Compound, Case, Theory, Vacuum-aligned highest occupied eigenvalue of the initial slab [eV], Slab LUMO energy relative to vacuum before the reaction step [eV], Vacuum-aligned highest occupied eigenvalue of the slab in the final state without any gas-phase product [eV], Vacuum-aligned lowest empty level of the slab after reaction and purge of any gaseous product [eV]
α-cristobalite SiO2(101) with 4.9 single silanols per nm², "reaction O-Ga(NMe2)2* + NH3 → O-Ga(NH2)(NMe2)* + HNMe2 (co-reactant's ligand exchange; following O-H* + Ga(NMe2)3 → O-Ga(NMe2)2* + HNMe2; the grafted Ga is bonded to one O and one OH of the surface), 1.63 nm² cell", r²SCAN+rVV10, -5.57, -1.13, -5.50, -1.42